DFT results

AgMo (space group P4/nmm, #129) by DFT-PBEsol -> formation energy from the elements 0.4 eV per atom
AsSbS3, sheet by PET-MAD-S 1.6 (machine-learned potential) -> formation energy from the elements -0.1 eV per atom
BaSrGe2S6 (space group P-6m2) by DFT (LDA) (remark: doubtful: it includes the strain energy of another functional's geometry) -> formation energy from the elements -1.0 eV per atom
Co2V (space group P-3m1, #164) by DFT-PBEsol -> formation energy from the elements 0.0 eV per atom
CaGeMg (space group F-43m, #216) by vdW-DF-cx -> formation energy from the elements -0.6 eV per atom
FeMnNi2 (space group Pmmm, #47) by PW91 (remark: doubtful: it includes the strain energy of another functional's geometry) -> formation energy from the elements 0.0 eV per atom
Ga4N (space group Pm-3m, #221) by vdW-DF-C09 -> formation energy from the elements 0.3 eV per atom
AlB4P5 (space group Cm) by DFT-PBEsol -> formation energy from the elements -0.3 eV per atom
N5Sc4V (space group R-3m, #166) by DFT-PBEsol -> formation energy from the elements -1.9 eV per atom
zinc-blende indium mononitride by DFT-PBE -> formation energy from the elements 0.1 eV per atom [experiment: InN (wurtzite, P63mc): formation enthalpy -4.6 kcal/mol (298 K)]
BiIn2GaO6 (space group R3) by SevenNet-0 (machine-learned potential) -> formation energy from the elements -1.5 eV per atom
Mg3Y2P4 (space group P-43m) by DFT-PBE -> formation energy from the elements -0.8 eV per atom
AgBSi (space group P6_3/mmc, #194) by MACE-MPA-0 (machine-learned potential) (remark: doubtful: it relaxed to a cell whose proportions differ from the given one's by over 8%) -> formation energy from the elements 0.4 eV per atom
ZrGeSiS6 (space group P2) by SevenNet-l3i5 (machine-learned potential) -> formation energy from the elements -0.6 eV per atom
Pt4SiGe5 (space group Imm2) by DFT (LDA) (remark: doubtful: it includes the strain energy of another functional's geometry) -> formation energy from the elements 0.2 eV per atom
Mo2Rh (space group Fm-3m) by DFT-PBE -> formation energy from the elements 0.8 eV per atom